First-principles data

isolated neutral Mg–Pd diatomic system, lowest-lying state found, measured from the free-atom dissociation limit / scalar-relativistic LDA (remark: not checked against measurements) / interatomic potential at 1.8 Å -0.161 eV / interatomic potential at 2 Å -1.659 eV / interatomic potential at 2.2 Å -2.117 eV
isolated neutral S–Tl diatomic system, lowest-lying state found, measured from the free-atom dissociation limit / scalar-relativistic r²SCAN (remark: not checked against measurements) / interatomic potential at 0.7 Å 629.4 eV / interatomic potential at 0.8 Å 380.6 eV / interatomic potential at 0.9 Å 233.7 eV
an isolated pair of neutral H and Ni atoms, lowest electronic state found, relative to the separate atoms / scalar-relativistic r²SCAN (remark: not checked against measurements) / interatomic potential at 1.2 Å -2.267 eV
isolated neutral Li–Cd diatomic system, lowest-lying state found, measured from the free-atom dissociation limit / scalar-relativistic CCSD(T) (remark: not checked against measurements) / interatomic potential at 1.4 Å 7.639 eV / interatomic potential at 1.5 Å 5.592 eV / interatomic potential at 1.6 Å 4.132 eV / interatomic potential at 1.8 Å 2.316 eV / interatomic potential at 2 Å 1.178 eV / interatomic potential at 2.2 Å 0.532 eV